Simulation summary

Task: estimate the r2SCAN result for a (100) thin film of Ta4Ga2C (film thickness ~7 Å, plane indexed on the ordered lattice, Nb replacing the outermost Ta atoms).
Answer: electron work function 4.25 eV

Task: estimate the r2SCAN result for the ordered Hg0.2Zn0.8Te(100) surface in Imm2 (4.3 Å thick layer).
Answer: ionization potential 5.54 eV

Task: estimate the r2SCAN result for the WCo3(100) surface in Pmmn (4.0 Å thick layer).
Answer: magnetic moment per atom 0.76 μB/atom

Task: estimate the rMS-RPBEl result for the ordered In0.8Al0.2P0.4As0.6(010) surface in Cm (8.4 Å thick layer).
Answer: ionization potential 5.12 eV

Q: What does HSE06 give for the Ag4Al3(100) surface in C2/m (11.0 Å thick layer) (remark: doubtful)?
A: The D(E) averaged from about 0.2 eV below to about 0.2 eV above E_F is 0.372 states/eV per atom.

Q: What does r2SCAN+SOC give for Ta-site Nb in TaRhSi in Pnma (substituted fraction x = 1/8) (remark: doubtful: the average over energy may be far from the value at the Fermi level itself, and can even change the other way)?
A: The D(E) averaged from about 0.4 eV below to about 0.4 eV above E_F is 0.311 states/eV per atom.

Q: What does HSE06 give for the RbAg3Te2(110) surface in C2/m (4.3 Å thick layer)?
A: The computed band gap is 2.66 eV.

Q: What does r2SCAN give for the ordered Hg0.5Zn0.5O(11-20) surface in R-3m (8.0 Å thick layer)?
A: The ionization potential is 5.60 eV.

Task: estimate the r2SCAN result for Zr-site Ti in zirconium monosulfide in I4_1md (substituted fraction x = 1/18).
Answer: unit cell dimension a 3.435 Å, lattice constant c 12.03 Å, doped-site bond distance d_avg, averaged over the 6 nearest neighbours 2.585 Å and per-atom volume change ΔV/V_0 -0.837 %

Task: estimate the LDA result for Si-site Al in W2Si in Fddd (substituted fraction x = 1/12) (remark: doubtful: it includes the strain energy of another functional's geometry).
Answer: ΔE_sub 0.94 eV

Q: What does HSE06 give for Zn-site Au (site 2 of 3) in CaSc2Zn9 in C2/m (substituted fraction x = 1/27)?
A: The ΔE_sub is -0.62 eV.

Task: estimate the PBEsol result for Sr3FeSn2O9 in P-3m1.
Answer: formation enthalpy -2.19 eV atom⁻¹

Task: estimate the r2SCAN+rVV10 result for a neutral Fe vacancy in Ba3LaFe2O9 in P-3m1 (30-atom cell).
Answer: D(E) averaged from about 0.4 eV below to about 0.4 eV above E_F 0.229 states/eV per atom, spin polarization ratio near the Fermi energy -83.39 %, total magnetization of the cell 12 Bohr magnetons and maximum spin magnetic moment on a single atom 2.503 Bohr magnetons

Task: estimate the PBEsol result for VCoNi in Imm2.
Answer: D(E) averaged from about 0.4 eV below to about 0.4 eV above E_F 1.357 states/eV per atom

Task: estimate the r2SCAN result for a (101) thin film of V6Ga2C (thickness: approx. 9 Å, indexing: ordered cell).
Answer: electron work function 4.31 eV

Q: What does OFR2 give for the CrRu3(11-20) surface in P-6m2 (8.0 Å thick layer) (remark: doubtful: it includes the strain energy of another functional's geometry)?
A: The surface energy is 3.17 J/m2.

Task: estimate the r2SCAN result for the neutral N vacancy (site 2 of 2) in Zr4AuN3 in P6_3/mmc (simulation box of 48 atoms).
Answer: D(E) averaged from about 0.4 eV below to about 0.4 eV above E_F 0.428 states/eV per atom

Q: What does PBEsol give for the YScZnIn(110) surface in F-43m (10.0 Å thick layer)?
A: The surface energy is 1.19 J/m2.

Task: estimate the HSE06 result for Pt-site W in A15 Ti3Pt (substituted fraction x = 1/8) (remark: doubtful: it includes the strain energy of another functional's geometry).
Answer: ΔE_sub 3.61 eV

Q: What does PBEsol give for TiNbCo2Al10 in I4/mmm?
A: The atomic volume is 15.0 A^3/atom.

Task: estimate the MS-PBEl result for the NbCo2Al3(110) surface in P4/mmm (4.0 Å thick layer) (remark: doubtful: it includes the strain energy of another functional's geometry).
Answer: surface energy 2.22 J/m2

Q: What does PBEsol give for MnSnNi6 in Fm-3m?
A: The formation enthalpy is -0.12 eV atom⁻¹.

Task: estimate the r2SCAN result for In2Cu2BiSb in P-4m2 (remark: doubtful).
Answer: D(E) averaged from about 0.4 eV below to about 0.4 eV above E_F 0.465 states/eV per atom

Task: estimate the optB88-vdW result for a neutral Sr vacancy in SrScSb in P4/nmm (24-atom cell).
Answer: D(E) averaged from about 0.4 eV below to about 0.4 eV above E_F 1.115 states/eV per atom